Simulation summary

A Si atom (bonded to 3 O at 1.54 to 1.56 Å; 2.2 Å from the defect's centre; 3.6 Å into the amorphous SiO2 from the interface) at an O vacancy (charge +2; 3.1 Å into the amorphous SiO2 from the interface) in a stack of amorphous ZrO₂ on an amorphous SiO₂ substrate was studied in PBEsol ΔSCF on HSE06 geometries (remark: atoms' shifts narrowly missed their lab check; one small model of the interface; a final state kept from drawing electrons into an empty level; the frozen core made Si's shifts 12% too large in test molecules), where its ΔBE(Si 2p) vs. the interior mean of defect-free amorphous SiO₂ equals 1.94 eV, its Si 2p binding energy shift due to initial-state effects, relative to the line averaged over the interior of the amorphous SiO₂ before the defect is introduced equals 2.12 eV and its final-state contribution to the Si 2p core-level shift relative to the mean line inside defect-free amorphous SiO₂ equals -0.18 eV.
Within PBEsol ΔSCF on HSE06 geometries, a Si atom (bonded to 1 H at 1.66 Å, 3 Si at 2.32 to 2.33 Å and 1 Ge at 2.57 Å; bonded to the added H; 8.0 Å into the Si0.75Ge0.25 from the other interface) at interstitial H (charge -1; 8.9 Å into the Si0.75Ge0.25 from the interface) in a stack of SiO2 on Si0.75Ge0.25(001) strained to Si (remark: atoms' shifts narrowly missed their lab check; one small model of the interface; the alloy is an ordered stand-in; the frozen core made Si's shifts 12% too large in test molecules) is found to have a Si 2p CLS vs. the mean BE in the defect-free Si₀.₇₅Ge₀.₂₅ interior of -0.43 eV, a Si 2p core-level shift in the initial-state approximation, relative to the average for atoms inside the Si₀.₇₅Ge₀.₂₅ in the absence of the defect of -0.47 eV and a Si 2p final-state shift vs. the average peak position in the interior of the pristine Si₀.₇₅Ge₀.₂₅ of 0.04 eV.
Within PBEsol ΔSCF on HSE06 geometries, a Si atom (bonded to 1 H at 1.50 Å, 2 Si at 2.34 to 2.35 Å and 1 Ge at 2.40 Å; bonded to the added H; 1.5 Å into the Si0.75Ge0.25 from the Si0.75Ge0.25/SiO2 interface at the channel's upper face) at a Si vacancy with added 3 H (charge -1; 3.2 Å into the Si0.75Ge0.25 from the Si0.75Ge0.25/SiO2 interface at the channel's upper face) in a stack of HfO₂/SiO₂ bilayer on (001)-oriented Si₀.₇₅Ge₀.₂₅ epitaxially strained to the Si lattice (remark: atoms' shifts narrowly missed their lab check; one small model of the interface; the alloy is an ordered stand-in; the frozen core made Si's shifts 12% too large in test molecules) is found to have a Si 2p CLS vs. the mean BE in the defect-free Si₀.₇₅Ge₀.₂₅ interior of -0.51 eV, a Si 2p core-level shift in the initial-state approximation, relative to the average for atoms inside the Si₀.₇₅Ge₀.₂₅ in the absence of the defect of -0.78 eV and a Si 2p final-state shift vs. the average peak position in the interior of the pristine Si₀.₇₅Ge₀.₂₅ of 0.27 eV.
A Si atom (bonded to 4 Si at 2.37 to 2.54 Å; 1.4 Å from the defect's centre; 0.3 Å into the Si from the interface) at an O vacancy (charge 0; 0.9 Å into the amorphous SiO2 from the interface) in a stack of SiO2 on Si(110) was studied in PBEsol ΔSCF on HSE06 geometries (remark: atoms' shifts narrowly missed their lab check; one small model of the interface; the frozen core made Si's shifts 12% too large in test molecules), where its BE(Si 2p) − mean BE(Si 2p inside defect-free Si) equals 0.35 eV, its initial-state component of the Si 2p binding-energy shift, referenced to the average peak position inside the pristine silicon equals 0.29 eV and its Si 2p final-state shift, referenced to the mean peak position in the interior of the pristine Si equals 0.06 eV.